{"compound": "short-circuited Mo(110)/wurtzite Al₀.₆₇Sc₀.₃₃N(0001)/Mo(110) capacitor", "system": "8 cation planes thick, ordered alloy with zigzag chains of the rarer cation, bcc Mo strained to fit the film, abrupt single-domain model, with Nb in place of the metal of the electrode's first plane at its top interface, polarized toward the top interface", "method": "LDA on r2SCAN+rVV10 geometries", "remark": "not checked against measurements", "change of the top interface's conduction-band barrier relative to the unmodified interface [eV]": -0.07}